Computed values

When the O-decorated Σ3(111)/[1-10] coherent twin GB in fcc-Al (interstitial dopant, areal concentration 2.89×10¹⁸ m⁻²) is calculated with DFT (r2SCAN) (remark: the solute's site lies off the boundary plane), the minimum O-Al distance is 1.86 Å and the normal expansion relative to the clean grain boundary is 0.09 Å.